First-principles data

compound; system; method; lowest zone-centre optic mode frequency (negative when imaginary) [cm^-1]
AlB2-type ScB2; +2% axial strain in the [11-20] direction; GGA-PBEsol; 418.7
CdI2-type HfSe2; -1.5% axial strain in the [11-20] direction; PBE+D3(BJ); 97.82